DFT results

[r2SCAN+rVV10] (101) face of alpha-cristobalite SiO₂ carrying 4.9 hydroxyls per square nanometre as single silanols, C atom (in C16H36MgN4; bonded to H, N and 2 C; one of 4 alike) of reacted bis(N,N'-diisopropylacetamidinato)magnesium (turned into C16H36MgN4 (with H2 from the slab, on O)), at a coverage of 0.61/nm² (remark: other products may be lower): bond length C-H = 1.09 Å, bond length C-N = 1.48 Å, shortest bond length C-C = 1.52 Å, longest bond length C-C = 1.53 Å, height above the adsorbate-free surface's top heavy atom = 2.7 Å